PtPdS4, sheet
functional: DFT (PBE)
valence band maximum below the vacuum level: 6.29 eV